Calculated properties

Sc2TaAgC2 (P63/mmc) by r2SCAN meta-GGA (remark: the magnetic order is undecided) => net spin moment 0.07 μB per atom
SrCaTeSe (P4/nmm) by r²SCAN+rVV10 => net spin moment 0.00 μB per atom